Simulation summary

compound	symmetry	case	functional	remark	result
Tl₃CdNa₄	P4̄m2, no. 115	-	DFT (PBE)	-	density 6.213 g/cm³; mean distance to the nearest neighbour 3.274 Å; lattice constant a 5.338 Å; lattice constant c 7.669 Å; mean distance from the Cd site to its 8 nearest neighbours 3.269 Å
Ga₂In₂SSe₃	P3m1, no. 156	biaxially strained by -1% in the (0001) plane	r²SCAN+D3(BJ)	-	lattice constant a 3.802 Å; lattice constant c 16.49 Å; density 5.133 g/cm³; mean distance to the nearest neighbour 2.511 Å; shortest distance from Ga to its first shell of neighbours 2.397 Å; longest distance from Ga to its first shell of neighbours 2.470 Å
Ga₂InSc₃N₆	P3m1, no. 156	biaxially strained by -2.4% in the (0001) plane	PET-OMat-S+D3(BJ) (machine-learned potential)	-	volume 11 Å³/atom
ordered CdS₀.₈Se₀.₂	Cm, no. 8	biaxially strained by +3% in the (010) plane	r2SCAN meta-GGA	-	longest distance from Se to its first shell of neighbours 2.687 Å; strain normal to the (010) plane -2.852 %
VWHfC₃	P3̄m1, no. 164	ordered, space group P3̄m1, 0% unlike pairs	r²SCAN+SOC	doubtful: it includes the strain energy of another functional's geometry	formation energy -0.5 eV/atom
InAlN2	P3m1	-	PBE+rVV10L	-	lowest optical phonon at the zone centre (negative if imaginary) 142.1 cm⁻¹
Nb3Cr3Ga2	Pmm2	-	r2SCAN meta-GGA	doubtful	net magnetic moment 0.0 μB/atom
Pb2HfZrO6	Fm-3m	-	DFT (PBE)	-	theoretical smallest direct gap 2.364 eV